Simulation summary

AsTe2(10-11) slab [P-3m1, #164], 15.0 Å film by HISS -> vacuum work function 4.8 eV
Ca3Ga2Ge2(010) slab [Immm, #71], 4.4 Å film by DFT-PBEsol -> electronic density of states near the Fermi level (within about 0.2 eV) 0.896 states/eV per atom
HfZrAs2S2 [Imm2], (100) surface, 3.6 Å film by DFT-HSE06 -> E_vac − E_VBM 3.9 eV
TiCu2Al4 [R3m, #160] by PET-OMAD-S (machine-learned potential) -> formation enthalpy -0.1 eV per atom
Hf3Cu4Si2 [P-62m], (10-10) surface, 21.6 Å film by DFT-r2SCAN -> ⟨dNN⟩ 2.475 angstrom, distance between the top and bottom atomic planes of the slab 20.37 angstrom, minimum distance between any two atoms 2.370 angstrom
Sc2Ti2CBi2 [I4/mmm, #139] by DFT-PBEsol -> formation enthalpy -0.7 eV per atom
zincblende zinc sulfide, Pt incorporated on the Zn sublattice, 1 in 16 by PBE0 -> cell spin magnetic moment 2 μ_B, largest local magnetic moment (spin contribution) 0.976 μ_B
Ca3Ga4Al2 [C2/m] by DFT-r2SCAN -> formation enthalpy -0.5 eV per atom
ordered Ba0.25Sr0.5Ca0.25S [Cmmm, #65] by WC -> B0 54 GPa
HfPdCu(110) slab [I4mm, #107], 14.3 Å film by HISS -> vacuum work function 4.4 eV
MnFe3Se4 [P-42m, #111] by DFT-HSE06 -> electronic density of states near the Fermi level (within about 0.4 eV) 0.001 states/eV per atom, largest local magnetic moment (spin contribution) 3.804 μ_B
Ba2SbAs3P2 [P1] by DFT-HSE06 -> energy of mixing ΔE_mix (reference states: BaAs2P and BaSb2P, both in space group C2/m) 10.84 meV/atom